Simulation summary

crystal & space group & case & functional & remark & result \\
\hline
HfNb8 & C2/m & (203) surface, ending in HfNb8 over HfNb8 & DFT (r2SCAN) & - & mean in-plane tensile surface stress 2.4 N/m \\
Ruddlesden-Popper Ca4O10Ti3 (0 0 1) surface & - & terminated by O over Ca, from the bulk band edges & DFT (r2SCAN) & - & CBM depth below vacuum 1.7 eV \\
tetradymite-type Sb2SeTe2 (0001) surface & - & terminated by Te over Sb, from the bulk band edges & r2SCAN+rVV10 & - & ionization energy 4.6 eV \\
ordered ZnTe0.25Se0.75 & R3m, #160 & Se-on-Zn antisite, site 3a: 0 0 0.49 & r2SCAN+rVV10 with HSE06 band edges & further charges may be stable & (0/-) defect level above the top of the valence band 0.90 eV; (0/-) defect level below the bottom of the conduction band 0.61 eV; (-/2-) defect level above the top of the valence band 1.12 eV; (-/2-) defect level below the bottom of the conduction band 0.40 eV \\
α-quartz silicon(IV) oxide & P3_221, #154 & Hf atom occupying a Si lattice site neighboring an interstitial Cu atom & DFT (r2SCAN) & - & pair binding energy (Hf_{Si}^{0} + Cu_{i}^{2+} -> (Hf_{Si}–Cu_{i})^{2+}, isolated defects minus complex) 0.36 eV; pair binding energy (Hf_{Si}^{0} + Cu_{i}^{+} -> (Hf_{Si}–Cu_{i})^{+}, isolated defects minus complex) 0.29 eV \\
ordered CuIn0.5Ga0.5O2 & P-3m1, #164 & In-on-Cu antisite & r2SCAN with HSE06 band edges & further charges may be stable & emission FWHM at room temperature for electron capture in charge state +2 0.34 eV \\
BiLa3O6 (21-34) surface & R-3, #148 & terminated by LaO2 over La & DFT (r2SCAN) & - & surface energy γ 0.8 J m⁻² \\
AlAuMg2 (10-10) surface & P6_3/mmc, #194 & terminated by a half layer of Al over Mg2Au & DFT (r2SCAN) & - & surface energy γ 1.1 J m⁻² \\
stannite copper cadmium tin sulphide (1 1 0) surface & - & terminated by CdSnS2 over Cu2S2 & DFT (r2SCAN) & - & workfunction 5.2 eV \\
Ga2O8Si2Sr & C2/c, #15 & Al atom occupying a Si lattice site, Wyck. 8f, x/a = 0.14, y/b = 0.42, z/c = 0.9 & r2SCAN with HSE06 band edges & - & emission FWHM at room temperature for electron capture in charge state 0 0.60 eV \\
AlBeLa3S7 & P6_3, #173 & Be-on-Al antisite & r2SCAN with HSE06 band edges & - & (+/0) defect level above the top of the valence band 0.12 eV; (+/0) defect level below the bottom of the conduction band 2.89 eV; (0/-) defect level above the top of the valence band 0.25 eV; (0/-) defect level below the bottom of the conduction band 2.76 eV \\
GePdS2Se & C2/m, #12 & Ni atom occupying a Pd lattice site & r2SCAN+rVV10 with HSE06 band edges & - & emission FWHM at room temperature for electron capture in charge state +1 0.23 eV \\